First-principles data

tetragonal Ti4NbSiSb2 (space group #140)
functional: r2SCAN
field gradient Vzz (Sb): 14.9 ×10²¹ V/m²
field gradient's asymmetry (Sb): 0.45
quadrupole coupling size (Sb): 195 MHz
highest NQR line (Sb): 56.5 MHz

monoclinic Ba4PdBi2Sb2 (space group #12)
functional: HSE06
calculated least direct gap: 0.81 eV
calculated band gap with spin-orbit coupling: 0.30 eV
calculated least direct gap with spin-orbit coupling: 0.63 eV

tetragonal MgMoRu2 (space group #123)
functional: r2SCAN
electrons per atom (filled shells, Mo 4d): 5.0
band centre from the Fermi level (filled shells, Mo 4d): -3.73 eV
electrons per atom (filled shells, Ru 4d): 7.5
band centre from the Fermi level (filled shells, Ru 4d): -2.81 eV

LiBiHg2S4 (space group I-42m)
functional: r2SCAN+rVV10
calculated least direct gap with spin-orbit coupling: 1.58 eV